Simulation summary

Calculations on the (010) surface of ZnBi2O4 (C2/m) (5.1 Å film) with HSE12s+SOC yield a computed VBM–CBM gap of 2.82 eV.
Calculations on the CaZn2Bi2(11-20) surface (P-3m1) (9.1 Å slab) with r²SCAN+SOC (remark: doubtful: it includes the strain energy of another functional's geometry) yield an E_surf of 0.40 J/m2.
Calculations on rhodium-site gold (Au_Rh) (next to 2 Al and 10 Rh) in Rh7Al (Fm-3m) (1 of 28 replaced) with PET-OMat-S (machine-learned potential) yield a ΔE_sub of 0.55 eV.
With HSE06 hybrid DFT, we obtain for phosphorus-site selenium (Se_P) in cadmium tin diphosphide chalcopyrite (1 of 16 replaced) a computed largest energy gap near the Fermi level of 0.921 eV and a computed energy gap between occupied and unoccupied states of 0.000 eV. In the lab, undoped CdSnP2 (chalcopyrite, I-42d) shows a band gap of 1.17 eV (298 K, direct).